DFT results

Calculations on monoclinic BaSrHf2N4 (P21/m) with DFT (r2SCAN) yield a volume of 17.2 Å³ per atom.
Calculations on orthorhombic Lu2CuFeO5 (Pmn21) with r²SCAN+U yield a largest atomic magnetic moment of 3.87 μ_B, a net magnetization of 0.00 T and an E(lowest non-FM order) − E(FM) of -155 meV per magnetic atom.
Calculations on tetragonal Cu2ZrO4 (I41/a) with hybrid DFT (HSE06) yield a volume of 10.1 Å³ per atom.
Calculations on Ni4Pd (I4/m) with r²SCAN+rVV10 yield a heat of formation of 0.04 eV/atom.
Calculations on orthorhombic BaCdSe2 (Pnma) with r²SCAN+rVV10 yield a heat of formation of -1.56 eV/atom.
With r²SCAN+rVV10, we obtain for monoclinic Ta2WO7 (C2/c) (remark: the magnetic order is undecided) a magnetic moment per atom of 0.20 μ_B/atom.
Calculations on triclinic Cu2Ga2O5 (P-1) with DFT (r2SCAN) yield a heat of formation of -1.48 eV/atom.
Calculations on Sc3HfH8 (R-3m) with DFT (r2SCAN) yield a heat of formation of -0.71 eV/atom.